PBE run on OSn, atomically thin sheet, isotropic in-plane strain of -2% finished: mean distance to the nearest neighbour = 2.236 Å, height between the outermost atoms = 2.405 Å, shortest distance from O to its first shell of neighbours = 2.236 Å, longest distance from O to its first shell of neighbours = 2.236 Å
AM05 run on TiMoCN (R3m) finished: density of states within about 0.2 eV of the Fermi level = 0.398 states/eV per atom, mean Fermi velocity = 5.175 10⁵ m/s
LAK run on brookite TiO2 (Pbca), -0.5% biaxial strain in the (001) plane finished: hole mass (harmonic mean over directions) = 1.483 m_e; vs measured: unstrained TiO2 (anatase, I41/amd): hole mass 0.8 m_e
PET-OMat-S (machine-learned potential) run on CoFe (Imma), started as C2/m finished: energy relative to the Imma structure = 0.00 meV/atom
r²SCAN+D3(BJ) run on trigonal In3P2Sb (#156) finished: bulk modulus = 56 GPa
PBE run on hexagonal MoScTi6 (#187) finished: energy of formation = 0.09 eV/atom
SevenNet-0 (machine-learned potential) run on fcc Au finished: shear modulus (Hill average) = 7.97 GPa, Young's modulus (Hill average) = 23.45 GPa, elastic constant C11 = 143.6 GPa, elastic constant C12 = 130.3 GPa, elastic constant C44 = 9.01 GPa; vs measured: shear modulus 28 GPa (fcc, polycrystal), Young's modulus 78 GPa (fcc), C11 192.44 GPa (single crystal, 296.5 K), C12 157 GPa (fcc, single crystal, 298 K), C44 42 GPa (fcc)
r²SCAN+rVV10 run on orthorhombic HfO3Sr (#63) (remark: doubtful: it includes the strain energy of another functional's geometry) finished: energy of formation = -3.81 eV/atom; vs measured: HfO3Sr (monoclinic): formation enthalpy -1827 kJ/mol
WC run on monoclinic OSZn2 (#8), shear strain of +4.5% between the [001] and [100] directions finished: hole mass (harmonic mean over directions) = 0.452 m_e
HSEsol run on GeO2Sn, atomically thin sheet, +2.4% uniaxial strain along the shortest lattice vector, other dimensions fixed finished: electron affinity = 2.34 eV
PBEsol run on hexagonal HfSiTi (#194), under biaxial strain of +1.2% in the (0001) plane (remark: without LO-TO splitting) finished: top optical phonon = 330 cm-1
PBE run on monoclinic NbO10SbTa2 (#6), +1% [100] uniaxial strain finished: volume = 14.3 Å³/atom